C14H13NO5 in P-1 | r2SCAN+rVV10 | principal component of the electric field gradient at the nitrogen site -2.54 ×10²¹ V/m² | (V<sub>xx</sub> − V<sub>yy</sub>)/V<sub>zz</sub> at the N site 0.13 | absolute value of the nuclear quadrupole coupling constant of nitrogen 1.25 MHz | highest N NQR frequency 0.982 MHz